Computed values

According to SevenNet-0 (machine-learned potential), Rb2ScSbS4 (P2/m) has a bulk elastic modulus of 40 GPa.
At the r2SCAN+D3(BJ) level, trigonal V2Pt3S4Se6 (P3m1, #156) ((0001) plane strained biaxially by +0.75%) shows a total magnetic moment per atom of 0.16 μ_B/atom.
At the MS1 level, trigonal YLuN2 (P-3m1, #164) (at 8 GPa) shows an average volume per atom of 13.5 Å3/atom.
At the r2SCAN level, BaSr3O8 (Pmm2) (+1.12% shear strain between [001] and [100]) shows a median of the optical transition energies of 9.926 eV, an E_strained − E_unstrained of 0.260 meV atom⁻¹ and a τ of 0.402 GPa.
According to HSE06, hexagonal KScTe2 (P63/mmc, #194) has a calculated minimum vertical band gap of 2.280 eV and a hole conductivity effective mass (directional harmonic mean) of 0.343 m0.
According to HSE06, Mg3Ga2O6 (R3m) (on the lattice of Mg3In2O6) has an average nearest-neighbor distance of 2.037 Å and an average Ga-site bond length (first coordination sphere) of 2.094 Å.
According to r2SCAN, Cs3OsS4 (I4/mmm) has a total magnetic moment per atom of 0.13 μ_B/atom.
At the PBEsol level, triclinic Na4AlGa3O8 (P1, #1) shows an average volume per atom of 13.0 Å3/atom.